At the HSE06 hybrid DFT level, interstitial H neighboring interstitial H in B1 magnesium oxide (charge +1, spin 1/2, about D2h symmetry, nucleus: Mg with 6 O at 2.06 to 2.14 Å and 1 H at 2.31 Å, 2.14 Å from the atom with the most spin, mean of 4 alike) (remark: this charge is never the stable one; the isotropic part lacks core polarization) shows a principal ²⁵Mg hyperfine value (smallest in size) of 0.68 MHz, a principal ²⁵Mg hyperfine value (middle in size) of 1.08 MHz and a principal ²⁵Mg hyperfine value (largest in size) of 1.18 MHz.